Calculated properties

With ωB97X-D3(BJ), we obtain for the vapor-phase ligand metathesis of SnCl<sub>2</sub> with SiH(CH<sub>3</sub>)<sub>3</sub> giving SnHCl and SiCl(CH<sub>3</sub>)<sub>3</sub> a Sn–Cl bond distance (reacting bond, first reactant) of 2.35 Å, a Sn-Cl Mayer BO (reacting bond, reactant 1) of 1.01, a q(Sn) (Hirshfeld, reactant 1) of 0.49 e, a reacting Si-H bond distance in reactant 2 of 1.49 Å, a Mayer bond index for the Si-H bond that reacts in the second reactant of 0.94 and a Hirshfeld charge on Si in the second reactant of 0.36 e.